Calculated properties

NaCaTaS₄ in Pnma, No. 62 by r2SCAN+rVV10 → calculated Kane energy of the transition across the least direct gap 0.31 eV